With transition-state theory on r2SCAN+rVV10, we obtain for the reaction MoCl5 → MoCl4* + Cl* at a full inhibitor layer of trichloro(propyl)silane (bound by Si(nPr)Cl3 + H* → SiC3H7Cl2* + HCl; 2.7 per nm²), less one molecule per cell, on amorphous Al2O3 with 7.2×10¹⁴ OH/cm² (1.11 nm² supercell, gas pressure 10 Pa) (remark: not checked against measurements; one patch of a glass that a learned potential made; the slab has a lower form; with estimated vibrations) a log10 of the forward prefactor in s⁻¹ at 400 °C, with the adsorbed state as the initial state of 12.1 and a decadic logarithm of the rate coefficient in s⁻¹ for reaction out of the adsorbed state at 400 °C of 2.1.
Calculations on the second intermediate in the aqueous cleavage of the Ge-O bond of GeCl2(OH)-OGeH3 (a cluster model of GeO2) by H2O2 (keeping its O-O bond) (3 further explicit waters, etchant at 1 mol/L, associative path; at this point: adduct) with B3LYP-D4/C-PCM yield a Ge(central)–O(leaving) bond length of 1.935 Å.